First-principles data

| formula | space group | theory | result |
|---|---|---|---|
| marinite LiFe(SO4)2 | - | DFT-r2SCAN | computed band-gap energy 1.80 eV |
| RbCrBr3 | Pm-3m | r2SCAN+rVV10 | net magnetic moment μ 0.80 μB per atom |
| Li4LaGe2 | R-3m | r2SCAN+rVV10 | E_f -0.53 eV atom⁻¹ |
| Sr2TaVO6 | C2 | r2SCAN+U | computed band-gap energy 1.20 eV |
| vacancy-ordered double perovskite cesium hexaiodohafnate | - | DFT-HSE06 | computed band-gap energy 3.03 eV |
| TlFe2F7 | P21 | r2SCAN+U | net magnetic moment μ 0.00 μB per atom |
| YbOsSi2 | Cmcm | DFT-r2SCAN | computed band-gap energy 0.00 eV |
| CaAg3Si2 | P6/mmm | DFT-r2SCAN | net magnetic moment μ 0.00 μB per atom |